Computed values

rev-vdW-DF2 gives a neutral Pd vacancy in PdTe2 (Pa-3) (24-atom cell) a calculated gap between filled and empty levels of 0.000 eV.

B3LYP predicts that oxygen-site nitrogen (next to 4 Zn) in tetragonal MgZn3O4 (P-4m2) (1 in 16) has a calculated gap between filled and empty levels of 0.000 eV.

optB86b-vdW predicts that trigonal CdHg3Zn2Te6 (P3m1) has a calculated gap between filled and empty levels of 0.000 eV.

PBE+D3 predicts that gallium-site germanium in tetragonal Ag2InGaTe4 (I-4) (1 in 4) has a calculated gap between filled and empty levels of 0.000 eV.

DFT (PBE) predicts that zinc-site copper (site 7 of 7) in monoclinic MgZn7O8 (Pm) (14.3% Cu) has a calculated gap between filled and empty levels of 0.000 eV.

DFT (PBE) gives phosphorus-site arsenic in tetragonal NbP (I4_1md) (under -2% of biaxial strain in the (001) plane, 1 in 18) a calculated gap between filled and empty levels of 0.000 eV.

PBE+D3 gives rhombohedral Sb2Se3 (R-3m) a calculated gap between filled and empty levels of 0.083 eV.

DFT (PBE) predicts that C substituting for Ge (next to 2 Si and 2 Sn) in SnSi2Ge3 (Cm) (under +2.4% of biaxial strain in the (001) plane, 1 in 15) has a calculated gap between filled and empty levels of 0.000 eV.

PBEsol0 predicts that Mn substituting for Si (next to 4 Ge) in Ge2Si (C2/m) (12.5% Mn) has a calculated gap between filled and empty levels of 0.000 eV, a net spin moment of the cell of 3 μB and a largest spin moment on one atom of 3.899 μB.

GFN1-xTB (tight binding) predicts that sulfur-site arsenic in trigonal WMoSSe3 (P3m1) (1 in 4) (remark: doubtful: it relaxed to a cell whose proportions differ from the given one's by over 8%) has a calculated gap between filled and empty levels of 0.000 eV.

r²SCAN+rVV10 predicts that a neutral tungsten vacancy (next to 2 Se and 4 Te) in monoclinic WSeTe (Cm) (24-atom cell) has a calculated gap between filled and empty levels of 0.000 eV.

DFT (PBEsol) gives Bi substituting for Si in zinc-blende SiGe (F-43m) (12.5% Bi) a calculated gap between filled and empty levels of 0.000 eV.